Calculations on an ordered monolayer of the thiol C7H8S (R-SH → RS* + ½ H2, R = benzyl) on Cu(111) (clean surface) (5.21 molecules per nm², 2 per cell) with optB88-vdW on rev-vdW-DF2 geometries (remark: this kind of calculation missed its lab check; without the metal adatoms that real thiolates bind; such changes were mostly too negative; noisy by about 0.05 eV) yield a work function shift relative to the uncoated surface of -1.27 eV.

Calculations on an ordered monolayer of the aminosilane C22H49NSi (O-H* + R-SiMe2(NMe2) → O-SiMe2R* + HNMe2, R = octadecyl) on α-Al2O3(0001) hydroxylated to 15.3 bridge-bonded OH per nm² (2.04 molecules per nm², 2 per cell) with r2SCAN+rVV10 on rev-vdW-DF2 geometries (remark: this kind of calculation missed its lab check; such changes were mostly too negative) yield a ΔΦ (vacuum level shift, no band bending) of 0.39 eV.

Calculations on an ordered monolayer of the carboxylic acid C13H10O2 (R-COOH → RCOO* + ½ H2, R = biphenyl-4-yl) on clean TiN(100) surface (3.2 molecules per nm², 2 per cell) with BEEF-vdW on rev-vdW-DF2 geometries (remark: this kind of calculation missed its lab check; such changes were mostly too negative) yield a work function shift relative to the uncoated surface of 0.23 eV.

Calculations on an ordered monolayer of the thiol C4H10S (R-SH → RS* + H*, R = butyl, H* on a surface anion) on bare monoclinic HfO2(-111) (2.29 molecules per nm², 1 per cell) with optB88-vdW on rev-vdW-DF2 geometries (remark: this kind of calculation missed its lab check; such changes were mostly too negative) yield a ΔΦ (vacuum level shift, no band bending) of -0.78 eV.